Q: What does LDA give for NbRhCo2Ni2 [Imm2] (remark: doubtful)?
A: The mixing enthalpy with respect to F-43m NbRhNi$_4$ and F-43m NbRhCo$_4$ is 19.02 meV atom⁻¹.